Relaxed structures from a DFT study of cyclo[C(CCH2)CHCHCHCH] adsorbed on Ru/Si-terminated CsCl-type RuSi(110) precovered with 14.4 Si per nm²

They can include metastable forms and reference structures, such as a clean host or a free molecule. Learned potentials proposed many of the starting structures, and made any amorphous part.

A slab (C7H6Ru32Si46), relaxed in rev-vdW-DF2 with the first 32 atoms held:
91
Lattice="10.1525 0 0 -3.3842 9.5719 0 0 0 25" pbc="T T F"
Ru 0.846 1.196 6
Si 3.384 1.196 6
Ru 5.922 1.196 6
Si 8.46 1.196 6
Si 0 3.59 6
Ru 2.538 3.59 6
Si 5.076 3.59 6
Ru 7.614 3.59 6
Ru -0.846 5.982 6
Si 1.692 5.982 6
Ru 4.23 5.982 6
Si 6.768 5.982 6
Si -1.692 8.375 6
Ru 0.846 8.375 6
Si 3.384 8.375 6
Ru 5.922 8.375 6
Si 0 0 8.072
Ru 2.538 0 8.072
Si 5.076 0 8.072
Ru 7.614 0 8.072
Ru -0.846 2.393 8.072
Si 1.692 2.393 8.072
Ru 4.23 2.393 8.072
Si 6.768 2.393 8.072
Si -1.692 4.786 8.072
Ru 0.846 4.786 8.072
Si 3.384 4.786 8.072
Ru 5.922 4.786 8.072
Ru -2.538 7.179 8.072
Si 0 7.179 8.072
Ru 2.538 7.179 8.072
Si 5.076 7.179 8.072
Ru 0.833 1.173 10.131
Si 8.508 1.243 10.143
Si 0.054 3.644 10.145
Si 5.046 3.554 10.115
Ru 7.596 3.607 10.123
Si -1.703 8.364 10.057
Ru 0.837 8.376 10.119
Si 3.358 1.167 10.166
Ru 5.884 1.216 10.175
Ru 2.548 3.548 10.164
Ru 4.236 5.946 10.166
Ru -0.884 6.012 10.165
Si 1.742 6.039 10.155
Si 6.749 5.969 10.191
Ru 5.935 8.324 10.192
Si 3.418 8.438 10.159
Si 6.886 2.389 12.114
Si -1.688 4.827 12.069
Si -0.008 0.02 12.212
Si 4.989 0.031 12.153
Ru 7.758 0.189 12.204
Si 1.643 2.31 12.199
Ru -0.738 2.604 12.178
Si 3.383 4.775 12.194
Ru 0.987 4.964 12.182
Si 0.072 7.171 12.204
Si 4.969 7.164 12.193
Ru 2.614 7.413 12.196
Ru -1.037 9.336 12.177
Ru 5.752 4.517 12.279
Ru 3.997 2.205 12.449
Ru 7.291 6.943 12.616
Si 5.5 3.043 14.243
Si 7.082 5.069 14.241
Si -1.026 3.943 14.335
Si -1.309 7.817 14.298
Si 3.349 0.251 14.385
Si 6.855 1.088 14.415
Si 0.228 5.927 14.433
Si 2.129 8.745 14.441
Si 9.01 0.343 14.503
Si 0.365 2.101 14.481
Si 2.33 4.973 14.461
Si 3.625 6.945 14.484
Si 5.989 7.644 14.716
Si 2.741 2.546 14.78
C 4.883 3.563 15.965
C 6.626 5.414 16.082
C 3.672 2.824 16.448
C 5.352 4.723 16.511
C 6.418 6.886 16.461
H 7.469 4.976 16.653
H 7.316 7.396 16.84
H 3.934 1.85 16.896
H 3.073 3.398 17.176
C 5.274 6.848 17.408
C 4.7 5.616 17.455
H 4.914 7.727 17.945
H 3.803 5.367 18.022

A slab (C7H6Ru32Si46), relaxed in rev-vdW-DF2 with the first 32 atoms held:
91
Lattice="10.1525 0 0 -3.3842 9.5719 0 0 0 25" pbc="T T F"
Ru 0.846 1.196 6
Si 3.384 1.196 6
Ru 5.922 1.196 6
Si 8.46 1.196 6
Si 0 3.59 6
Ru 2.538 3.59 6
Si 5.076 3.59 6
Ru 7.614 3.59 6
Ru -0.846 5.982 6
Si 1.692 5.982 6
Ru 4.23 5.982 6
Si 6.768 5.982 6
Si -1.692 8.375 6
Ru 0.846 8.375 6
Si 3.384 8.375 6
Ru 5.922 8.375 6
Si 0 0 8.072
Ru 2.538 0 8.072
Si 5.076 0 8.072
Ru 7.614 0 8.072
Ru -0.846 2.393 8.072
Si 1.692 2.393 8.072
Ru 4.23 2.393 8.072
Si 6.768 2.393 8.072
Si -1.692 4.786 8.072
Ru 0.846 4.786 8.072
Si 3.384 4.786 8.072
Ru 5.922 4.786 8.072
Ru -2.538 7.179 8.072
Si 0 7.179 8.072
Ru 2.538 7.179 8.072
Si 5.076 7.179 8.072
Ru 0.853 1.223 10.145
Si 3.393 1.207 10.056
Si -0.036 3.524 10.135
Ru 7.588 3.597 10.127
Si 6.791 6.029 10.117
Ru 0.843 8.387 10.116
Si 8.421 1.13 10.162
Ru 5.887 1.224 10.173
Ru 2.603 3.589 10.186
Si 5.086 3.612 10.207
Si 1.647 5.928 10.15
Ru -0.878 6.013 10.162
Ru 4.269 5.989 10.168
Si 3.349 8.309 10.151
Si -1.673 8.415 10.158
Ru 5.964 8.385 10.153
Si 6.714 2.381 12.106
Si -1.642 4.673 12.097
Si -0.058 7.244 12.145
Si 0.04 0.086 12.216
Ru 2.699 0.26 12.184
Ru 9.109 2.227 12.215
Si 1.698 2.396 12.203
Ru 0.726 4.58 12.17
Si 3.36 4.891 12.193
Ru 2.337 7.029 12.187
Si 5.09 7.185 12.192
Ru 4.114 9.362 12.178
Si 1.725 9.508 12.207
Ru 6.125 5.048 12.287
Ru -2.437 7.478 12.406
Ru 4.354 2.796 12.666
Si 7.5 5.808 14.175
Si 4.04 1.008 14.309
Si 6.006 3.718 14.344
Si -0.386 5.136 14.348
Si 6.346 0.224 14.417
Si 7.728 2.118 14.411
Si 0.921 7.068 14.439
Si -0.844 8.725 14.379
Si -0.249 1.334 14.521
Si 0.955 3.302 14.475
Si 3.101 6.223 14.463
Si 4.527 8.098 14.474
Si 3.2 3.764 14.709
Si 6.938 8.515 14.805
C 5.326 4.306 16.012
C 7.112 6.098 16.069
C 4.041 3.676 16.42
C 5.81 5.484 16.512
C 7.059 7.571 16.539
H 7.943 5.568 16.57
H 4.149 2.631 16.75
H -2.167 7.924 17.017
H 3.474 4.24 17.179
C 5.186 6.431 17.415
C 5.87 7.609 17.419
H 4.252 6.252 17.948
H 5.566 8.502 17.97
